monoclinic RbWO4H (P21/c) was studied in a learned potential, harmonic, on a structure that the potential relaxed and DFT didn't, where its lowest optical phonon at Γ (negative if imaginary) by a learned potential equals 32 cm⁻¹, its highest phonon at Γ without the LO shift by a learned potential equals 3499 cm⁻¹, its lowest phonon among the waves that double the cell (negative if imaginary) by a learned potential equals -52 cm⁻¹, its most imaginary phonon (negative, or 0 if there is none) by a learned potential equals -52 cm⁻¹ and its top of the phonon spectrum by a learned potential equals 3500 cm⁻¹. Within a learned potential, harmonic, on a structure that the potential relaxed and DFT didn't, cubic AgTe2 (Pa-3) is found to have a lowest optical phonon at Γ (negative if imaginary) by a learned potential of 40 cm⁻¹, a highest phonon at Γ without the LO shift by a learned potential of 183 cm⁻¹, a lowest phonon among the waves that double the cell (negative if imaginary) by a learned potential of 29 cm⁻¹, a most imaginary phonon (negative, or 0 if there is none) by a learned potential of 0 cm⁻¹, a top of the phonon spectrum by a learned potential of 183 cm⁻¹ and a mean phonon frequency by a learned potential of 92 cm⁻¹. Within a learned potential, harmonic, on a structure that the potential relaxed and DFT didn't, cubic perovskite CsCaF3 (Pm-3m) is found to have a lowest optical phonon at Γ (negative if imaginary) by a learned potential of 97 cm⁻¹, a highest phonon at Γ without the LO shift by a learned potential of 396 cm⁻¹, a lowest phonon among the waves that double the cell (negative if imaginary) by a learned potential of 61 cm⁻¹, a most imaginary phonon (negative, or 0 if there is none) by a learned potential of 0 cm⁻¹, a top of the phonon spectrum by a learned potential of 471 cm⁻¹ and a mean phonon frequency by a learned potential of 198 cm⁻¹. monoclinic Ni2H3AsO6 (Cm) was studied in a learned potential, harmonic, on a structure that the potential relaxed and DFT didn't, where its lowest optical phonon at Γ (negative if imaginary) by a learned potential equals 167 cm⁻¹, its highest phonon at Γ without the LO shift by a learned potential equals 2797 cm⁻¹, its lowest phonon among the waves that double the cell (negative if imaginary) by a learned potential equals 41 cm⁻¹, its most imaginary phonon (negative, or 0 if there is none) by a learned potential equals 0 cm⁻¹, its top of the phonon spectrum by a learned potential equals 3077 cm⁻¹ and its mean phonon frequency by a learned potential equals 725 cm⁻¹.